Compound; System; Method; Remark; Log10 of the forward rate constant in s⁻¹ (200 °C); Log10 of the forward rate constant in s⁻¹ (300 °C); Log10 of the forward rate constant in s⁻¹ (400 °C); Log10 of the backward rate constant in s⁻¹ (300 °C, per site at unit coverages); Log10 of the reaction probability per collision from the gas (300 °C)
the reaction cod* → cyclo[CH2CH2CHCHCH2CHCHCH]* + H* on Ir(100); cod: 1,5-cyclooctadiene; harmonic transition-state theory on rev-vdW-DF2; this method missed its lab check on barriers; 9.4; 9.9; 10.4; 3.2; 0.0